DFT results

Formula  Space group  Method  Calculated smallest direct band-gap energy E$_{g}$,dir [eV]  Calculated band gap including spin-orbit coupling [eV]  Calculated minimum vertical band gap in the presence of SOC [eV]
Bi$_{2}$ScTe$_{6}$Tl$_{3}$  C2/m  HSE  1.34  0.24  0.59